Calculated properties

Task: estimate the PBEsol result for InGa2Al3AsP5 [Cm].
Answer: K_0 80 GPa

Task: estimate the SevenNet-0 (machine-learned potential) result for intermetallic Co3NiCu2 [C2/m].
Answer: K_0 179 GPa

Q: What does RPBE+D3 give for zinc-blende aluminum arsenide [F-43m]?
A: The K_0 is 71 GPa.
When it is measured, the bulk modulus is 74 GPa (zincblende).

Q: What does PBE+D3(BJ) give for Hf2Se3S [P-3m1]?
A: The K_0 is 37 GPa.